Calculations on the ScInO3 (0001) surface (R-3, No. 148) (4.7 Å film) with DFT-LDA yield a mean distance to the nearest neighbour of 1.992 Å, a distance between the film's outermost nuclei of 3.107 Å and a shortest distance between two atoms of 1.973 Å.
With DFT (PBE), we obtain for the (001) surface of CaSnO3 (Pnma) (11.2 Å film) a mean distance to the nearest neighbour of 2.123 Å, a distance between the film's outermost nuclei of 10.15 Å and a shortest distance between two atoms of 1.980 Å.
With DFT (PBE), we obtain for the (111) surface of fluorite-type CoSi2 (Fm-3m) (15.5 Å film) a mean distance to the nearest neighbour of 2.314 Å, a distance between the film's outermost nuclei of 13.77 Å and a shortest distance between two atoms of 2.294 Å.
With DFT (r2SCAN), we obtain for the ordered In0.4Ga0.6As (010) surface (Cm, No. 8) (8.2 Å film) a mean distance to the nearest neighbour of 2.477 Å, a distance between the film's outermost nuclei of 6.919 Å and a shortest distance between two atoms of 2.418 Å.
With DFT (PBEsol), we obtain for a freestanding sheet of MnPSeS2 (remark: not the ground state) a mean distance to the nearest neighbour of 2.171 Å, a height between the outermost atoms of 3.426 Å, a lattice constant a of 6.028 Å, a lattice constant b of 10.46 Å, a mean distance from Se to its nearest neighbour of 2.202 Å and a mean distance from S to its nearest neighbour of 2.047 Å.
With DFT (PBE), we obtain for the Hf2RuNi (110) surface (Fm-3m, No. 225) (11.4 Å film) a mean distance to the nearest neighbour of 2.716 Å, a distance between the film's outermost nuclei of 9.164 Å and a shortest distance between two atoms of 2.611 Å.
Calculations on the ordered Cd0.8Hg0.2S (100) surface (I-4m2, No. 119) (8.4 Å film) with DFT (PBE) yield a mean distance to the nearest neighbour of 2.511 Å, a distance between the film's outermost nuclei of 6.721 Å and a shortest distance between two atoms of 2.490 Å.
Calculations on the HfZr2N3 (10-10) surface (P-3m1, No. 164) (11.2 Å film) with DFT (PBE) yield a mean distance to the nearest neighbour of 2.181 Å, a distance between the film's outermost nuclei of 9.881 Å and a shortest distance between two atoms of 2.029 Å.
With DFT (PBEsol), we obtain for the ordered Mg0.5Zn0.5Te (11-20) surface (P3m1, No. 156) (6.6 Å film) a mean distance to the nearest neighbour of 2.633 Å, a distance between the film's outermost nuclei of 4.900 Å and a shortest distance between two atoms of 2.563 Å.
Calculations on the K2NiF4-type Sr2CrO4 (001) surface (19.1 Å film) with DFT (PBE) yield a mean distance to the nearest neighbour of 2.115 Å, a distance between the film's outermost nuclei of 16.70 Å and a shortest distance between two atoms of 1.904 Å.
Calculations on the (010) surface of HfZrTiN3 (Imm2) (4.4 Å film) with DFT (r2SCAN) yield a mean distance to the nearest neighbour of 2.159 Å, a distance between the film's outermost nuclei of 2.488 Å and a shortest distance between two atoms of 2.136 Å.
Calculations on the KNaGeF6 (110) surface (F-43m, No. 216) (5.9 Å film) with DFT (PBE) yield a mean distance to the nearest neighbour of 1.966 Å, a distance between the film's outermost nuclei of 5.286 Å and a shortest distance between two atoms of 1.793 Å.
With DFT (PBE), we obtain for the Y2ScInN4 (010) surface (Cm, No. 8) (6.8 Å film) a mean distance to the nearest neighbour of 2.152 Å, a distance between the film's outermost nuclei of 5.280 Å and a shortest distance between two atoms of 2.058 Å.
With DFT (PBE), we obtain for the LaYO3 (11-20) surface (P3m1, No. 156) (5.7 Å film) a mean distance to the nearest neighbour of 2.198 Å, a distance between the film's outermost nuclei of 4.380 Å and a shortest distance between two atoms of 2.078 Å.
With DFT (PBEsol), we obtain for the ordered Ge0.5Sn0.5O2 (010) surface (Cmmm, No. 65) (13.1 Å film) a mean distance to the nearest neighbour of 1.932 Å, a distance between the film's outermost nuclei of 12.46 Å and a shortest distance between two atoms of 1.849 Å.
With DFT (PBE), we obtain for the MoSi2-type Ti2Zn (110) surface (8.5 Å film) a mean distance to the nearest neighbour of 2.719 Å, a distance between the film's outermost nuclei of 6.467 Å and a shortest distance between two atoms of 2.698 Å.
With rev-vdW-DF2, we obtain for a freestanding sheet of alpha-GeSe (Pnma, No. 62) (4 layers) a mean distance to the nearest neighbour of 2.570 Å, a height between the outermost atoms of 19.17 Å and a mean spacing of the layers of 5.521 Å.
With DFT (PBEsol), we obtain for the (001) surface of Al (Fm-3m) (18.1 Å film) a mean distance to the nearest neighbour of 2.814 Å, a distance between the film's outermost nuclei of 15.81 Å and a shortest distance between two atoms of 2.805 Å.
Calculations on the Al2S3 (10-11) surface (R-3c, No. 167) (5.0 Å film) with DFT (PBE) yield a mean distance to the nearest neighbour of 2.246 Å, a distance between the film's outermost nuclei of 4.941 Å and a shortest distance between two atoms of 2.176 Å.
With DFT (PBE), we obtain for the (11-20) surface of CrN (P-6m2) (5.4 Å film) a mean distance to the nearest neighbour of 1.929 Å, a distance between the film's outermost nuclei of 3.952 Å and a shortest distance between two atoms of 1.887 Å.
Calculations on the InGaNAs (11-20) surface (R3m, No. 160) (7.2 Å film) with DFT (PBEsol) yield a mean distance to the nearest neighbour of 2.155 Å, a distance between the film's outermost nuclei of 6.857 Å and a shortest distance between two atoms of 1.913 Å.
With DFT (PBE), we obtain for the Ge3SSeTe (010) surface (Cm, No. 8) (8.0 Å film) a mean distance to the nearest neighbour of 2.553 Å, a distance between the film's outermost nuclei of 6.677 Å and a shortest distance between two atoms of 2.342 Å.
Calculations on the RuCoNiCu (100) surface (I-4m2, No. 119) (5.3 Å film) with DFT (PBEsol) yield a mean distance to the nearest neighbour of 2.447 Å, a distance between the film's outermost nuclei of 3.636 Å and a shortest distance between two atoms of 2.406 Å.
Calculations on the (0001) surface of Mo3InTe3 (P63/m) (9.1 Å film) with DFT (PBEsol) yield a mean distance to the nearest neighbour of 2.744 Å, a distance between the film's outermost nuclei of 7.016 Å and a shortest distance between two atoms of 2.429 Å.